| compound | space group | system | functional | remark | defect formation energy [eV] |
|---|---|---|---|---|---|
| Cd5S4Se | I-4 | neutral S vacancy, 30-atom cell, from the pure elements | r²SCAN+D3(BJ) | - | 3.1 |
| In3 N1 P1 Sb1 | Cm | neutral Sb_P defect (site 2 of 2), 36-atom simulation cell, with respect to the elemental phases | PET-OMat-S (machine-learned potential) | - | 0.9 |
| intermetallic Lu5Tl3 | P63/mcm | neutral Va_Lu defect (8-fold site), Tl-rich environment, 32 atoms per supercell | MACE-MPA-0 (machine-learned potential) | - | 1.5 |
| intermetallic Mg4AuSn | R-3m | neutral O_i defect, 24-atom simulation cell, with respect to the elemental phases | HSE06 | doubtful: it includes the strain energy of another functional's geometry | -2.5 |
| PtPd8 | I4/mmm | neutral B interstitial, 27-atom cell, Pd-rich | r2SCAN | - | -1.1 |
| Cd5Zn3Se6Te2 | R3m | neutral Se vacancy (site 6 of 6), 48-atom cell, from the pure elements | r²SCAN+SOC | doubtful: it includes the strain energy of another functional's geometry | 3.2 |
| intermetallic FeIr5 | Cmmm | neutral Va_Ir defect (site 1 of 3), Ir-rich environment, 48 atoms per supercell | r2SCAN | - | 2.2 |
| intermetallic Y2RuPt3Ga4 | P-4m2 | neutral Pt_Ga defect (site 1 of 3), 30-atom simulation cell, with respect to the elemental phases | PET-OMAD-S (machine-learned potential) | - | 0.7 |
| ZrSn3S5Se3 | P3m1 | neutral S vacancy (site 1 of 5), 36-atom cell, from the pure elements | rVV10 | - | 1.2 |
| Ga6 S1 Se5 | P3m1 | neutral Va_Se defect (site 2 of 5), 36-atom simulation cell, with respect to the elemental phases | rVV10 | - | 2.6 |
| hafnium silicide Hf3Si2 | P4/mbm | neutral Hf_i defect, Hf-rich environment, 30 atoms per supercell | PBEsol | - | 5.5 |
| As1 H1 Sr1 | P21/m | neutral Va_As defect, 48-atom simulation cell, with respect to the elemental phases | r2SCAN | doubtful | 2.2 |
| SrCaGa4 | F-43m | neutral Sr-on-Ca antisite, 48-atom cell, from the pure elements | PBEsol+D3(BJ) | doubtful: it includes the strain energy of another functional's geometry | -0.1 |
| intermetallic BaAgAl3 | I4mm | neutral Va_Ba defect, 25-atom simulation cell, with respect to the elemental phases | PBEsol | - | 3.4 |
| Al3PSb2 | Pm | neutral Sb vacancy (site 1 of 4), 48-atom cell, from the pure elements | r2SCAN | doubtful | 3.3 |
| intermetallic CoAl2 | P4/mmm | neutral N_i defect, Al-rich environment, 24 atoms per supercell | r²SCAN+rVV10 | - | -0.4 |